Calculated properties

r²SCAN run on AlEuTeO₆ [P312] (remark: the magnetic order is undecided) finished: total magnetic moment per atom = 0.67 Bohr magnetons per atom